{"compound": "HfTi3", "space_group": "P6_3/mmc", "system": "(20-21) face", "method": "r2SCAN", "surface energy [J/m2]": 2.07}
{"compound": "Cs4Au", "space_group": "Cmmm", "system": "(3 1 1) face", "method": "r2SCAN+rVV10", "surface energy [J/m2]": 0.12}